## La at the coincidence interface of Mo(110) with Al-terminated α-Al2O3(0001), most stable site, one solute atom per 0.77 nm², matched at 11:4 surface cells, rotated by 7.1°, Al2O3 strained by 2.4% and -3.9%
r²SCAN results
remark: an idealized interface, with no sites tried inside the Al2O3; a lower, rearranged form isn't counted
shortest La-O distance from the solute: 2.16 Å
shortest La-Mo distance from the solute: 2.85 Å
Bader charge of the La solute: 1.65 e
Voronoi volume of the La solute: 16.5 Å³